Calculated properties

Formula; Space group; System; Theory; Remark; Result
CrMoAl8; C2/m; -; PBEsol; -; "mean density of states in a window of roughly ±0.2 eV centred on E_F 0.413 states/eV per atom; spin polarization P close to the Fermi level -4.23 %; largest on-site spin moment 0.559 Bohr magnetons"
MnHgPI; P3m1; -; r2SCAN; doubtful; "mean density of states in a window of roughly ±0.2 eV centred on E_F 0.225 states/eV per atom; spin polarization P close to the Fermi level 100 %"
BiRuAl2Se6; R3, rhombohedral; at 5 GPa; r2SCAN; -; mean density of states in a window of roughly ±0.2 eV centred on E_F 0.430 states/eV per atom
CaAl2Si2; P-3m1; +3% biaxial strain in the (0001) plane; PBE; -; "mean density of states in a window of roughly ±0.2 eV centred on E_F 0.175 states/eV per atom; strain energy per atom 17.22 meV atom⁻¹; mean biaxial stress (tension positive) 4.135 GPa"
Ti2GaAl; Cmmm, orthorhombic; +0.75% uniaxial strain along [010]; PBE; -; "mean density of states in a window of roughly ±0.2 eV centred on E_F 0.858 states/eV per atom; average v_F 3.220 10⁵ m/s; strain energy per atom 0.225 meV atom⁻¹; longitudinal stress in uniaxial tension (+) or compression (−) 0.902 GPa"
GaAlNP; Pmm2; -1% biaxial strain in the (010) plane; PBE; doubtful; mean density of states in a window of roughly ±0.2 eV centred on E_F 0.042 states/eV per atom
L10 PtZn; -; -3.6% biaxial strain in the (001) plane, other dimensions held; PBEsol; -; "mean density of states in a window of roughly ±0.2 eV centred on E_F 0.210 states/eV per atom; average v_F 12.12 10⁵ m/s; strain energy per atom 56.62 meV atom⁻¹; mean biaxial stress (tension positive) -19.85 GPa"
Nb2Ti3N5; I4/mmm; +3% uniaxial strain along [100], other dimensions held; rSCAN; -; mean density of states in a window of roughly ±0.2 eV centred on E_F 0.466 states/eV per atom
WZrSTe3; P3m1, trigonal; -; rVV10; -; mean density of states in a window of roughly ±0.2 eV centred on E_F 0.482 states/eV per atom
VMoI6; P-31m; -; rVV10; -; "mean density of states in a window of roughly ±0.2 eV centred on E_F 0.566 states/eV per atom; spin polarization P close to the Fermi level 67.56 %; largest on-site spin moment 1.798 Bohr magnetons"
TaMoCo2; Cmmm, orthorhombic; -; PBEsol; -; "mean density of states in a window of roughly ±0.2 eV centred on E_F 0.914 states/eV per atom; average v_F 4.020 10⁵ m/s"
AuIn; P4/mmm, tetragonal; -; PBE; -; "mean density of states in a window of roughly ±0.2 eV centred on E_F 0.296 states/eV per atom; average v_F 12.10 10⁵ m/s"